Si(111), with one H on each top Si atom, etch step (*Si)SiF3 + HF(g) → *SiH + SiF4(g) (HF breaking the last Si-Si back bond), 1.15 nm² cell
functional: RPBE//r2SCAN+rVV10
remark: not checked against measurements
adsorption energy before reaction (negative if bound): -0.03 eV
energy of reaction between the separated reactants and the separated products: -1.27 eV
final-state energy before desorption, relative to the separated reactants: -1.22 eV
desorption energy of the product molecule: -0.05 eV

hydroxylated (101) surface of α-cristobalite SiO<sub>2</sub>, 4.9 OH nm⁻², all single silanols, reaction O-H* + Ni(acac)2 → O-Ni(acac)* + Hacac (first ligand exchange), 1.63 nm² cell
functional: HSE06-D3(BJ)//r2SCAN+rVV10
remark: not checked against measurements
adsorption energy before reaction (negative if bound): -1.45 eV
E(separated products) − E(separated reactants): -0.28 eV
product-complex energy relative to the separated reactants (products adsorbed, not yet desorbed): -0.77 eV
desorption energy E<sub>des</sub> (gaseous product): 0.49 eV

H/Si(001)-(2×1), reaction GaCl3(g) + H* → GaCl2* + HCl(g) (exchange with a surface group; the two bonds swap partners) at a surface Ge atom next to Ge, 2.36 nm² cell
functional: RPBE//r2SCAN+rVV10
remark: not checked against measurements
adsorption energy before reaction (negative if bound): 0.08 eV
E(separated products) − E(separated reactants): 0.26 eV
product-complex energy relative to the separated reactants (products adsorbed, not yet desorbed): 0.43 eV
desorption energy E<sub>des</sub> (gaseous product): -0.17 eV